Calculated properties

r2SCAN gives Ni8 P1 in I4/mmm an electrons per atom (filled shells, Ni 3d) of 8.8, a band centre from the Fermi level (filled shells, Ni 3d) of -2.25 eV, an electrons per atom (filled shells, P 3p) of 3.8 and a band centre from the Fermi level (filled shells, P 3p) of -6.04 eV.
r²SCAN+rVV10 gives C28H22N2Nd2O18 in P-1 an electrons per atom (filled shells, N 2p) of 3.3, a band centre from the valence band top (filled shells, N 2p) of -6.87 eV, an electrons per atom (filled shells, H 1s) of 0.6, a band centre from the valence band top (filled shells, H 1s) of -6.22 eV, an electrons per atom (filled shells, Nd 5d) of 1.1 and a band centre from the valence band top (filled shells, Nd 5d) of -4.17 eV.
r2SCAN gives Ba2 Pt4 Sc1 Sn3 in P-4m2 an electrons per atom (filled shells, Sn 5s) of 1.5, a band centre from the Fermi level (filled shells, Sn 5s) of -7.66 eV, an electrons per atom (filled shells, Sn 5p) of 3.0 and a band centre from the Fermi level (filled shells, Sn 5p) of -3.06 eV.
r2SCAN predicts that Cs1 O12 P4 Pd1 in P2_1 has an electrons per atom (filled shells, Cs 5p) of 6.0, a band centre from the valence band top (filled shells, Cs 5p) of -6.00 eV, an electrons per atom (filled shells, Pd 4d) of 8.1, a band centre from the valence band top (filled shells, Pd 4d) of -2.97 eV, an electrons per atom (filled shells, P 3p) of 1.1 and a band centre from the valence band top (filled shells, P 3p) of -6.39 eV.
r2SCAN gives Al1 C1 O2 Ti4 in P6_3/mmc an electrons per atom (filled shells, Ti 3d) of 2.7, a band centre from the Fermi level (filled shells, Ti 3d) of -2.72 eV, an electrons per atom (filled shells, Al 3p) of 2.3, a band centre from the Fermi level (filled shells, Al 3p) of -2.97 eV, an electrons per atom (filled shells, C 2p) of 3.3 and a band centre from the Fermi level (filled shells, C 2p) of -4.22 eV.
r²SCAN+rVV10 predicts that C13H10ClNO in P-1 has an electrons per atom (filled shells, N 2p) of 3.7, a band centre from the valence band top (filled shells, N 2p) of -5.99 eV, an electrons per atom (filled shells, Cl 3p) of 5.1 and a band centre from the valence band top (filled shells, Cl 3p) of -3.22 eV.
r²SCAN+rVV10 predicts that Bi1 Ni2 Te2 in P6_3/mmc has an electrons per atom (filled shells, Bi 6s) of 1.8, a band centre from the Fermi level (filled shells, Bi 6s) of -11.41 eV, an electrons per atom (filled shells, Bi 6p) of 3.2, a band centre from the Fermi level (filled shells, Bi 6p) of -3.97 eV, an electrons per atom (filled shells, Ni 3d) of 8.9 and a band centre from the Fermi level (filled shells, Ni 3d) of -2.05 eV.
r2SCAN predicts that Al7 Cu5 La1 in Imm2 has an electrons per atom (filled shells, La 5d) of 2.9, a band centre from the Fermi level (filled shells, La 5d) of -2.68 eV, an electrons per atom (filled shells, La 4f) of 0.2, a band centre from the Fermi level (filled shells, La 4f) of -2.08 eV, an electrons per atom (filled shells, Cu 3d) of 9.7 and a band centre from the Fermi level (filled shells, Cu 3d) of -3.83 eV.
r2SCAN predicts that AcScPd2Ga2 in P-3m1 has an electrons per atom (filled shells, Pd 4d) of 9.2, a band centre from the Fermi level (filled shells, Pd 4d) of -3.45 eV, an electrons per atom (filled shells, Ga 4s) of 1.2, a band centre from the Fermi level (filled shells, Ga 4s) of -6.54 eV, an electrons per atom (filled shells, Ga 4p) of 2.3 and a band centre from the Fermi level (filled shells, Ga 4p) of -2.42 eV.
r²SCAN+rVV10 gives Rb2Hg(CN)4 in Fd-3m an electrons per atom (filled shells, Rb 4p) of 6.0, a band centre from the valence band top (filled shells, Rb 4p) of -7.85 eV, an electrons per atom (filled shells, Hg 5d) of 9.8, a band centre from the valence band top (filled shells, Hg 5d) of -4.67 eV, an electrons per atom (filled shells, C 2p) of 2.6 and a band centre from the valence band top (filled shells, C 2p) of -1.88 eV.
r²SCAN+U predicts that K1 Np1 O6 Ta1 in Imma has an electrons per atom (filled shells, Ta 5d) of 2.3, a band centre from the valence band top (filled shells, Ta 5d) of -3.63 eV, an electrons per atom (filled shells, O 2p) of 4.7 and a band centre from the valence band top (filled shells, O 2p) of -2.17 eV.
r2SCAN gives ZrMoCr4 in F-43m an electrons per atom (filled shells, Zr 4d) of 3.0, a band centre from the Fermi level (filled shells, Zr 4d) of -2.31 eV, an electrons per atom (filled shells, Mo 4d) of 5.2, a band centre from the Fermi level (filled shells, Mo 4d) of -2.31 eV, an electrons per atom (filled shells, Cr 3d) of 5.1 and a band centre from the Fermi level (filled shells, Cr 3d) of -2.10 eV.
r2SCAN predicts that Sr2ZrGeO6 in Fm-3m has an electrons per atom (filled shells, O 2p) of 5.1 and a band centre from the valence band top (filled shells, O 2p) of -2.16 eV.
r2SCAN predicts that Ca2 La2 Pt3 in R-3m has an electrons per atom (filled shells, La 5d) of 2.3, a band centre from the Fermi level (filled shells, La 5d) of -2.51 eV, an electrons per atom (filled shells, La 4f) of 0.2, a band centre from the Fermi level (filled shells, La 4f) of -2.65 eV, an electrons per atom (filled shells, Pt 5d) of 9.1 and a band centre from the Fermi level (filled shells, Pt 5d) of -3.35 eV.
r²SCAN+rVV10 gives Li2 Rb2 S4 Ti1 in P4_2/mcm an electrons per atom (filled shells, Rb 4p) of 6.0, a band centre from the valence band top (filled shells, Rb 4p) of -10.34 eV, an electrons per atom (filled shells, Ti 3d) of 2.7, an electrons per atom (filled shells, S 3p) of 5.0 and a band centre from the valence band top (filled shells, S 3p) of -1.65 eV.
r2SCAN gives GeTa3S6 in P63/mcm an electrons per atom (filled shells, Ge 4s) of 1.9, a band centre from the Fermi level (filled shells, Ge 4s) of -7.00 eV, an electrons per atom (filled shells, Ge 4p) of 1.8, an electrons per atom (filled shells, Ta 5d) of 4.0, an electrons per atom (filled shells, S 3p) of 4.4 and a band centre from the Fermi level (filled shells, S 3p) of -3.95 eV.